First-principles data

| crystal | space group | theory | result | expt. |
|---|---|---|---|---|
| C2H2Cl2 | P21/c | rev-vdW-DF2 | volume 16.0 Å^3/atom | - |
| Np2Se4S | P21/m | r2SCAN | mass per unit volume 8.41 g/cm^3; energy relative to the most stable decomposition products 8 meV/atom; E_coh 4.60 eV/atom; total density of states (TDOS) at EF 0.48 per eV per atom | - |
| RbGdCl4 | P-1 | r2SCAN | magnetization M 1.17 Bohr magnetons per atom | - |
| Ba(NH2)2 | C2/m | r2SCAN | E_form -0.60 eV/atom | Ba(NH2)2 (Cc): formation enthalpy = -78.9 kcal/mol (298 K) |
| LiTiO2 | I41/a | r2SCAN+U | mass per unit volume 3.79 g/cm^3; energy relative to the most stable decomposition products 20 meV/atom | LiTiO2 (Fm-3m): density = 3.8 g/cm³ (powder, cubic, disordered Li and Ti) |
| Sr2MgTeO6 | C2/m | r2SCAN | mass per unit volume 5.65 g/cm^3; energy relative to the most stable decomposition products -64 meV/atom; E_coh 5.01 eV/atom | - |
| Sr2FeTiO6 | P4/mbm | r2SCAN | volume 11.6 Å^3/atom | - |
| NiCr3O6 | R3 | r2SCAN+rVV10 | mass per unit volume 5.48 g/cm^3; E_coh 5.47 eV/atom | - |
| TiFe4Si3 | Im-3m | r2SCAN | volume 10.7 Å^3/atom | - |
| LuNbO4 | P4/nbm | r2SCAN | volume 11.7 Å^3/atom | - |
| HoIrAl | Pnma | PBE | E_form -0.96 eV/atom | - |
| YPdGe2 | Cmcm | r2SCAN | E_form -0.76 eV/atom | - |